First-principles data

Formula & Case & Method & Remark & Result \\
\hline
clean Cu(111) surface & reaction HfCl4 → HfCl3* + Cl* at a full inhibitor layer of 1,3-diisopropylimidazol-2-ylidene (bound by IiPr → IiPr*; 1.3 per nm²), less one molecule per cell,, 1.48 nm² cell & r2SCAN+rVV10 & not checked against measurements & transition-state energy relative to the separated reactants -1.39 eV; activation energy from the adsorbed state 0.19 eV; shift of the transition-state energy by the inhibitor, inhibited less uninhibited surface, each at its best site -0.27 eV; reaction energy with the products still adsorbed, referenced to the separated reactants -1.49 eV \\
bare W(110) & reaction HfI4 → HfI3* + I* at a full inhibitor layer of butanethiol (bound by BuSH → C4H9S* + ½ H2; 6.1 per nm²), less one molecule per cell,, 1.48 nm² cell & rev-vdW-DF2//r2SCAN+rVV10 & not checked against measurements; the inhibitors move aside, over an unknown barrier; the reference layer relaxed to a lower form & reaction energy with the products still adsorbed, referenced to the separated reactants 0.49 eV \\
bare amorphous HfO$_2$ surface & reaction Ru(tmm)(CO)3 → Ru(tmm)(CO)2* + CO (Ru(tmm)(CO)3 = tricarbonyl(trimethylenemethane)ruthenium), 1.19 nm² cell, gas at 10 Pa & transition-state theory on optB88-vdW//r2SCAN+rVV10 & r2SCAN+rVV10 missed its lab check on sticking probabilities; one patch of a glass that a learned potential made & log10 of the reverse rate constant in s⁻¹ at 250 °C 6.2; log10 of the reaction probability per impingement at T = 250 °C -6.9 \\
clean Co(0001) surface & MoO2Cl2 adsorbed on a full inhibitor layer of butylphosphonic acid (bound by BuPO3H2 → PC4H10O3* + ½ H2; 5.4 per nm²), 1.47 nm² cell & transition-state theory on optB88-vdW//r2SCAN+rVV10 & not checked against measurements; with estimated vibrations & log10 of the rate constant for non-dissociative desorption in s⁻¹ at 250 °C 13.0 \\
β-Si$_3$N$_4$(0001) with Si-H and NH surface densities of 6.0 and 6.0 nm⁻² & bis(ethylcyclopentadienyl)ruthenium adsorbed, 1.50 nm² cell, gas at 10 Pa & transition-state theory on HSE06-D3(BJ)//r2SCAN+rVV10 & not checked against measurements & log10(θ) at adsorption-desorption equilibrium for the intact molecule, 250 °C, reactions ignored -5.3 \\
amorphous SiO2 with 4.1 OH per nm² & reaction O-[C10H23Si]* + HfCl4 → O-HfCl3* + [C10H23Si]Cl at a full inhibitor layer of (dimethylamino)dimethyl(octyl)silane (bound by SiMe2(nOct)(NMe2) + H* → SiC10H23* + C2H7N; 2.8 per nm²), 1.45 nm² cell & ωB97M-V//r2SCAN+rVV10 & not checked against measurements; an unconfirmed saddle; one patch of a glass that a learned potential made; the slab has a lower form & transition-state energy relative to the separated reactants 1.22 eV; activation energy from the adsorbed state 1.96 eV \\
amorphous Al$_2$O$_3$ with 7.2 OH/nm² & reaction O-H* + SiHCl3 → O-SiHCl2* + HCl, 1.11 nm² cell, gas at 10 Pa & transition-state theory on HSE06-D3(BJ)//r2SCAN+rVV10 & r2SCAN+rVV10 missed its lab check on sticking probabilities; a lower path may exist; an adduct forms first, over the path's highest saddle; includes a surface proton's move; one patch of a glass that a learned potential made; other bonds change too; the slab has a lower form & base-10 logarithm of the per-site net rate in s⁻¹ at 150 °C, assuming no competing reactions 4.1; base-10 logarithm of the per-site net rate in s⁻¹ at 250 °C, assuming no competing reactions 3.5; base-10 logarithm of the per-site net rate in s⁻¹ at 350 °C, assuming no competing reactions 3.0; base-10 logarithm of the per-site net rate in s⁻¹ at 450 °C, assuming no competing reactions 2.6 \\
pristine TiN(100) & reaction Ru(acac)2(CO)2 → C12H13O6Ru* + H* (by C-H scission, with the H going to the surface's N; Ru(acac)2(CO)2 = bis(acetylacetonato)dicarbonylruthenium), 1.78 nm² cell & r2SCAN+rVV10 & this method missed its lab check on barriers & transition-state energy relative to the separated reactants -2.25 eV \\
clean Ru(0001) surface & bis(cyclopentadienyl)dimethylhafnium adsorbed on a full inhibitor layer of 3-hexyne (bound by hexyne → C6H9* + ½ H2; 3.2 per nm²), 1.57 nm² cell & r2SCAN+rVV10 & - & min. d(H···H) between adsorbate and inhibitor 2.20 Å; z(Hf, precursor) − z(top heavy atom, undisturbed layer) 3.4 Å; Q$_{Bader}$(adsorbate) 0.00 e \\
Mo(110) with a (2×1) overlayer of 0.5 ML O in threefold hollow sites & HfCl4 adsorbed on a full inhibitor layer of butanethiol (bound by BuSH → C4H9S* + ½ H2; 5.0 per nm²), 1.82 nm² cell & transition-state theory on r2SCAN+rVV10 & not checked against measurements; with estimated vibrations & molecular desorption activation energy from the local Arrhenius slope at 250 °C 0.39 eV; log₁₀ of the Arrhenius prefactor for desorption of the intact molecule, in s⁻¹, at 250 °C 16.5; log10 of the rate constant for non-dissociative desorption in s⁻¹ at 150 °C 11.8; log10 of the rate constant for non-dissociative desorption in s⁻¹ at 250 °C 12.7 \\
clean Pt(111) surface & H2 adsorbed on a full inhibitor layer of acetylacetone (enol) (bound by Hacac → C5H7O2* + ½ H2; 2.4 per nm²), 1.67 nm² cell & transition-state theory on r2SCAN+rVV10 & this method missed its lab check on layers' densities and losses & log₁₀ of the Arrhenius prefactor for desorption of the intact molecule, in s⁻¹, at 250 °C 12.0; log10 of the rate constant for non-dissociative desorption in s⁻¹ at 150 °C 12.3; log10 of the rate constant for non-dissociative desorption in s⁻¹ at 250 °C 12.3; log10 of the rate constant for non-dissociative desorption in s⁻¹ at 350 °C 12.2; log10 of the rate constant for non-dissociative desorption in s⁻¹ at 450 °C 12.2 \\
hydroxylated (0001) surface of hexagonal La$_2$O$_3$ with 10.0 OH groups per nm² & MoCl5 adsorbed on a full inhibitor layer of aniline (bound by aniline + OH* → C6H6N* + H2O; 3.3 per nm²), 1.20 nm² cell & r2SCAN+rVV10 & not checked against measurements; the adsorbed precursor is ionized, so this holds only at about one per cell; the slab has a lower form; the surface has many forms, and lower ones may exist & molecular adsorption energy (negative if bound) -1.07 eV \\
clean Ta(110) surface & inhibitor layer of aniline (bound by aniline → C6H6N* + ½ H2), 1.23 nm² cell, 0.8 molecules per nm² & r2SCAN+rVV10 & - & surface work function 4.08 eV \\
clean NiSi(010) facet (space group No. 62 in the Pnma setting, shortest lattice vector b) & reaction MoO2Cl2 → MoO2Cl* + Cl*, 1.13 nm² cell & rev-vdW-DF2//r2SCAN+rVV10 & r2SCAN+rVV10 missed its lab check on barriers; a higher saddle may lie on the way; a structure isn't fully relaxed; includes a rearrangement of the surface; its electronic state is in doubt; the adsorbed molecule has a nearly broken bond; the path was followed in a higher electronic state; the saddle may be that of another motion; the slab has a lower form & activation energy from the adsorbed state 1.34 eV \\
amorphous TiO$_2$ with 4.1 OH/nm² & reaction O-H* + Mo(C6H6)2 → O-Mo(C6H6)(C6H6·H)*, 1.46 nm² cell, gas at 10 Pa & transition-state theory on r2SCAN+rVV10 & this method missed its lab check on sticking probabilities; a lower path may exist; a structure isn't fully relaxed; an electron probably moves on adsorption; one patch of a glass that a learned potential made; the adsorbed molecule is an ion; the path was followed in a higher electronic state; the product can fall back, so it assumes a further step that takes 1 s; with estimated vibrations & base-10 logarithm of the per-site net rate in s⁻¹ at 150 °C, assuming no competing reactions -6.4; base-10 logarithm of the per-site net rate in s⁻¹ at 250 °C, assuming no competing reactions -3.9; base-10 logarithm of the per-site net rate in s⁻¹ at 350 °C, assuming no competing reactions -4.7; base-10 logarithm of the per-site net rate in s⁻¹ at 450 °C, assuming no competing reactions -5.8 \\
bare TaN(100) (cubic, distorted) & pentakis(dimethylamido)tantalum adsorbed, 1.54 nm² cell & optB88-vdW//r2SCAN+rVV10 & not checked against measurements; its electronic state is in doubt; the adsorbed molecule has a nearly broken bond; the ideal slab's distortion is peculiar to this cell & molecular adsorption energy (negative if bound) -2.47 eV \\
wurtzite CoO(0001) with 5.7 bridging OH per nm² (a model of cobalt's native oxide) & reaction C4H9O3P* + H* → C4H10 + O3P* at a full inhibitor layer of butylphosphonic acid (bound by BuPO3H2 → PC4H10O3* + H*; 2.8 per nm²), 1.40 nm² cell & r2SCAN+rVV10 & this method missed its lab check on layers' densities and losses; other bonds change too & activation energy (E$_{act}$) 2.83 eV \\
amorphous MoO$_3$ with 4.1 × 10¹⁴ OH/cm² (model of Mo native oxide) & reaction [C2H3O2]* + MoCl5 → Cl* + [C2H3O2]MoCl4* at a full inhibitor layer of acetic acid (bound by AcOH + OH* → C2H3O2* + H2O; 4.1 per nm²), 1.46 nm² cell, gas at 10 Pa & transition-state theory on optB88-vdW//r2SCAN+rVV10 & not checked against measurements; a structure isn't fully relaxed; from a constrained structure, not a true saddle; one patch of a glass that a learned potential made; the product can fall back, so it assumes a further step that takes 1 s; the reference layer relaxed to a lower form; with estimated vibrations & base-10 logarithm of the per-site net rate in s⁻¹ at 250 °C, assuming no competing reactions -4.1; base-10 logarithm of the per-site net rate in s⁻¹ at 400 °C, assuming no competing reactions -6.2; base-10 logarithm of the per-site net rate in s⁻¹ at 550 °C, assuming no competing reactions -7.5 \\
a-WO$_3$ surface (4.1 OH nm⁻²) representing the native oxide of tungsten & reaction O-H* + Ru(chd)(CO)3 → O-Ru(CO)3(chd·H)* (Ru(chd)(CO)3 = tricarbonyl(1,3-cyclohexadiene)ruthenium), 1.46 nm² cell, gas at 10 Pa & transition-state theory on optB88-vdW//r2SCAN+rVV10 & r2SCAN+rVV10 missed its lab check on sticking probabilities; a higher saddle may lie on the way; one patch of a glass that a learned potential made & Arrhenius activation energy E$_a$ with the adsorbed state as initial state, T = 250 °C 0.73 eV; log k (base 10, k in s⁻¹) for the surface reaction from the adsorbed state at 250 °C 4.8; log10 of the reverse rate constant in s⁻¹ at 250 °C 5.2; log10 of the gross forward rate per site in s⁻¹ at 250 °C, not corrected for the reverse reaction -1.4 \\
CoSi$_2$(111) (bare, Si-Co-Si termination) & reaction MoCl5 → MoCl4* + Cl* at a full inhibitor layer of aniline (bound by aniline → C6H6N* + H*; 3.6 per nm²), 1.10 nm² cell & optB88-vdW//r2SCAN+rVV10 & not checked against measurements; an unconfirmed saddle; the adsorbed precursor is ionized, so this holds only at about one per cell & activation energy from the adsorbed state 0.66 eV \\
Si(100)-(2×1), with one H on each dimer atom, carrying the product of Si-H* + Ru(cymene)(chd) → Si-Ru(cymene)(chd·H)* & reaction Ru(cymene)(chd·H)* + H2 → RuH(cymene)* + chd·H2, 1.18 nm² cell, gas at 10 Pa & transition-state theory on optB88-vdW//r2SCAN+rVV10 & not checked against measurements; a lower path may exist; the precursor's own reaction is doubtful; the saddle may be that of another motion & Arrhenius activation energy E$_a$ with the adsorbed state as initial state, T = 250 °C 0.98 eV; log k (base 10, k in s⁻¹) for the surface reaction from the adsorbed state at 250 °C 2.8; log10 of the reverse rate constant in s⁻¹ at 250 °C 5.0; log10 of the reaction probability per impingement at T = 250 °C -9.0 \\